compound	system	theory	remark	result
amorphous HfO2 with 6.7 OH per nm²	tetrakis(dimethylamido)hafnium adsorbed on a full inhibitor layer of octylphosphonic acid (bound by OctPO3H2 + OH* → PC8H17O3* + H* + H2O; 5.0 per nm²), 1.19 nm² cell	r²SCAN+rVV10	one patch of a glass that a learned potential made; the reference layer relaxed to a lower form	min. d(H···H) between adsorbate and inhibitor 2.25 Å; elevation of the precursor's Hf above the highest non-hydrogen atom of the undisturbed layer 2.3 Å; net Bader charge of the adsorbed molecule 0.02 e
bare Ru(0001)	reaction [C2H3O2]* + CoCp(CO)2 → [C2H3O2]Co(C5H5)(CO)* + CO (CoCp(CO)2 = dicarbonyl(cyclopentadienyl)cobalt) at a full inhibitor layer of acetic acid (bound by AcOH → C2H3O2* + ½ H2; 7.6 per nm²), 1.57 nm² cell, gas at 10 Pa	transition-state theory on optB88-vdW//r²SCAN+rVV10	not checked against measurements; its electronic state is in doubt; with estimated vibrations	Arrhenius parameter Ea for the rate constant from the adsorbed state at 250 °C 2.24 eV; lg(k/s⁻¹) for the reaction starting from the adsorbed state, 250 °C -10.0; log10 of the backward rate constant (s⁻¹) at 250 °C 10.2; log10 of the reaction probability per surface collision at 250 °C -22.8
clean c-TaN(100), distorted	reaction Hf(NMe2)4 → C8H23HfN4* + H* (by C-H scission, on the surface's metal atoms; Hf(NMe2)4 = tetrakis(dimethylamido)hafnium), supercell area of 1.54 nm²	rev-vdW-DF2//r²SCAN+rVV10	not checked against measurements; a structure isn't fully relaxed; its electronic state is in doubt; the ideal slab's distortion is peculiar to this cell	energy of the adsorbed products relative to the separated reactants, with surface annealing -3.88 eV
bare Cu(111)	reaction [C2H3O2]* + HfCp2Me2 → Me* + [C2H3O2]Hf(C5H5)2Me* (HfCp2Me2 = bis(cyclopentadienyl)dimethylhafnium) at a full inhibitor layer of acetic acid (bound by AcOH → C2H3O2* + ½ H2; 6.7 per nm²), 1.48 nm² cell, gas at 10 Pa	transition-state theory on optB88-vdW//r²SCAN+rVV10	not checked against measurements; a product has no bond to the surface, and might desorb; with estimated vibrations	log10 of the net turnover frequency in s⁻¹ at 150 °C, neglecting competing reactions -17.9; log10 of the net turnover frequency in s⁻¹ at 250 °C, neglecting competing reactions -14.8; log10 of the net turnover frequency in s⁻¹ at 350 °C, neglecting competing reactions -12.8
W(110) surface covered by half a monolayer of oxygen on triply coordinated sites in a (2×1) pattern	reaction C4H9S* → C4H8 + S* + H* at a full inhibitor layer of butanethiol (bound by BuSH → C4H9S* + ½ H2; 5.3 per nm²), supercell area of 1.70 nm²	transition-state theory on r²SCAN+rVV10	this method missed its lab check on layers' densities and losses; a higher saddle may lie on the way; with estimated vibrations	Arrhenius Ea of the forward reaction at 250 °C 1.73 eV; log10(A/s⁻¹) for the forward reaction at 250 °C 13.7; log10 k_fwd (k_fwd in s⁻¹) at 250 °C -3.0
amorphous MoO3 surface bearing 4.1 OH groups per square nanometer, a model of the native oxide on Mo metal	MoO2Cl2 adsorbed on a full inhibitor layer of pyridine (bound by pyridine → C5H4N* + H*; 2.0 per nm²), less one molecule per cell,, supercell area of 1.46 nm²	transition-state theory on rev-vdW-DF2//r²SCAN+rVV10	not checked against measurements; a better pose may have been missed; its electronic state is in doubt; one patch of a glass that a learned potential made; with estimated vibrations	Arrhenius E_des for intact molecular desorption at 400 °C 0.97 eV; log10 k_des (k_des in s⁻¹) for desorption of the intact molecule at 250 °C 8.8; log10 k_des (k_des in s⁻¹) for desorption of the intact molecule at 400 °C 10.9; log10 k_des (k_des in s⁻¹) for desorption of the intact molecule at 550 °C 12.2
Si(110):H with one Si–H bond per top-layer atom	reaction Si-H* + MoOCl4 → Si-MoOCl3* + HCl, A = 1.25 nm², P = 10 Pa	transition-state theory on rev-vdW-DF2//r²SCAN+rVV10	not checked against measurements	Arrhenius-form activation energy for release of the gaseous product from the surface at 250 °C 0.13 eV; lg(k_des/s⁻¹) for gaseous product desorption, T = 250 °C 12.9
bare TiN(100)	MoCl5 adsorbed on a full inhibitor layer of 1,2-ethanedithiol (bound by ethanedithiol → C2H5S2* + ½ H2; 3.4 per nm²), 1.78 nm² cell, gas at 10 Pa	transition-state theory on optB88-vdW//r²SCAN+rVV10	not checked against measurements; it binds more strongly between the inhibitors; its electronic state is in doubt; the adsorbed precursor is ionized, so this holds only at about one per cell; the reference layer relaxed to a lower form; with estimated vibrations	base-10 logarithm of the equilibrium fractional coverage of the intact adsorbate at 400 °C, without reactions -0.9
a-Si3N4 surface bearing 4.3 NH2 groups and 4.3 NH groups per nm²	reaction N-H* + Ru(EtCp)2 → N-Ru(EtCp)* + EtCpH (Ru(EtCp)2 = bis(ethylcyclopentadienyl)ruthenium) at a full inhibitor layer of octylphosphonic acid (bound by OctPO3H2 + NH2* → PC8H18O3* + NH3; 4.3 per nm²), less one molecule per cell,, A = 1.16 nm², P = 10 Pa	transition-state theory on rev-vdW-DF2//r²SCAN+rVV10	not checked against measurements; from a constrained structure, not a true saddle; its edge-sharing tetrahedra may be unusually reactive; one patch of a glass that a learned potential made; the reference layer relaxed to a lower form; the slab has a lower form; with estimated vibrations	lg(k/s⁻¹) for the reaction starting from the adsorbed state, 250 °C -53.5
OH-terminated amorphous SiO2 (4.1 OH nm⁻²)	reaction Ru(tmm)(CO)3 → Ru(tmm)(CO)2* + CO (Ru(tmm)(CO)3 = tricarbonyl(trimethylenemethane)ruthenium) at a full inhibitor layer of octylphosphonic acid (bound by OctPO3H2 + OH* → PC8H18O3* + H2O; 4.1 per nm²), A = 1.45 nm², P = 10 Pa	transition-state theory on HSE06-D3(BJ)//r²SCAN+rVV10	not checked against measurements; from a constrained structure, not a true saddle; one patch of a glass that a learned potential made; the slab has a lower form; with estimated vibrations	lg(k/s⁻¹) for the reaction starting from the adsorbed state, 250 °C -50.6
a-Al2O3 with 7.2 F/nm²	reaction Hf(NEtMe)4 → Hf(NEtMe)3* + NEtMe* (Hf(NEtMe)4 = tetrakis(ethylmethylamido)hafnium), A = 2.22 nm², P = 10 Pa	transition-state theory on HSE06-D3(BJ)//r²SCAN+rVV10	r2SCAN+rVV10 missed its lab check on sticking probabilities; includes a rearrangement of the surface; one patch of a glass that a learned potential made; the slab has a lower form	log10 of the net turnover frequency in s⁻¹ at 150 °C, neglecting competing reactions 3.4; log10 of the net turnover frequency in s⁻¹ at 250 °C, neglecting competing reactions 4.0; log10 of the net turnover frequency in s⁻¹ at 350 °C, neglecting competing reactions 4.0; log10 of the net turnover frequency in s⁻¹ at 450 °C, neglecting competing reactions 4.0
Si0.5Ge0.5(100) carrying OH on the Si and H on the Ge of each dimer, alternately on either side of the row	reaction MoF6 → MoF6* (in which the surface's Si-Ge bond parts), A = 1.22 nm², P = 10 Pa	transition-state theory on r²SCAN+rVV10	this method missed its lab check on sticking probabilities; a spin crossing wasn't calculated; its electronic state is in doubt; one random arrangement of the alloy; other bonds change too; the path was followed in a higher electronic state; with estimated vibrations	log10 of the backward rate constant (s⁻¹) at 250 °C -4.6
Mo(110) surface covered by half a monolayer of oxygen on triply coordinated sites in a (2×1) pattern	tricarbonyl(trimethylenemethane)ruthenium adsorbed on a full inhibitor layer of aniline (bound by aniline → C6H6N* + ½ H2; 3.9 per nm²), supercell area of 1.82 nm²	r²SCAN+rVV10	-	smallest separation between an O atom of the molecule and an H atom of an inhibitor 2.32 Å; elevation of the precursor's Ru above the highest non-hydrogen atom of the undisturbed layer 2.4 Å